RPBE//rev-vdW-DF2 gives the step MoCl5* + Si* → MoCl4* + SiCl* on Mo5Si3(110) with Si termination (remark: this method puts whole depositions too far uphill; a bond is so stretched that an adsorbate may be little more than its pieces) a reaction energy for separately adsorbed reactants and products of -1.18 eV.